{"formula": "amorphous InGaZnO4 of low density (5.24 g/cm³)", "case": "O atom (neighbours In at 2.09 Å (which has 4 O), Zn at 2.13 Å (5 O), In at 2.14 Å (4 O), Zn at 2.15 Å (4 O); 3.6 Å from the defect) at an O vacancy (charge +1; the missing O was bonded to 1 In, 1 Ga and 1 Zn; nearest metals In at 1.8 Å, Zn at 2.1 Å, Ga at 2.8 Å, In at 3.0 Å and Ga at 3.3 Å)", "xc": "r2SCAN", "remark": "not checked against measurements; a learned potential made the glass; this form is never the stable one in HSE06", "¹⁷O isotropic hyperfine coupling constant [MHz]": -55.9, "smallest-magnitude principal value of the ¹⁷O hyperfine tensor [MHz]": -45.4, "¹⁷O HFC tensor principal value of intermediate magnitude [MHz]": -45.8, "¹⁷O hyperfine tensor eigenvalue of greatest magnitude [MHz]": -76.4}